First-principles data

When Hg₂SeTe₄Zn₃ (112̄0) (R3m, #160) (d_slab = 6.5 Å) is calculated with HISS, the valence band maximum below the vacuum level is 5.92 eV.

We ran SCAN on NS₇Sc₄Sn₂ (Immm, #71) (dopants on mutually distant sites) (remark: doubtful: it includes the strain energy of another functional's geometry) and found that its E_int of the pair (< 0 for attraction) is 0.335 eV.

When the (001) surface of Pt6Ni5P (Immm) (17.2 Å film) is calculated with HSE06 (remark: doubtful), the E_vac − E_F is 4.88 eV.

We ran HSE06 on mercury incorporated on the silver sublattice in AgF₆FeRb₂ (Fm3̄m, #225) (substituted fraction x = 1/4) (remark: not the ground state) and found that its calculated energy separation between the highest filled and lowest empty states is 1.020 eV and its largest local spin magnetic moment μ_spin is 4.324 μ_B.